Simulation summary

Task: estimate the DFT (r2SCAN) result for Fe6Ge3SiW2 in I4mm (biaxial ε∥ = -2.4%, (001) plane).
Answer: density of electronic states g(E) within roughly 0.4 eV on either side of the Fermi level 0.575 states/eV per atom, strain energy 19.90 meV per atom and average in-plane normal stress (+ tensile, − compressive) -11.53 GPa

Task: estimate the DFT (r2SCAN) result for Ta6CuC3S6 in C2/m.
Answer: density of electronic states g(E) within roughly 0.4 eV on either side of the Fermi level 0.260 states/eV per atom

Task: estimate the DFT (PBEsol) result for the vanadium telluride VTe5 in Cmcm.
Answer: density of electronic states g(E) within roughly 0.4 eV on either side of the Fermi level 0.369 states/eV per atom, spin polarisation in the vicinity of the Fermi level 48.01 % and maximum atom-resolved spin moment 1.527 μ_B

Q: What does MVS give for Mn4GaAl3 in Pmmm (spins ferromagnetic)?
A: The density of electronic states g(E) within roughly 0.4 eV on either side of the Fermi level is 0.626 states/eV per atom, the spin polarisation in the vicinity of the Fermi level is -32.84 % and the maximum atom-resolved spin moment is 3.247 μ_B.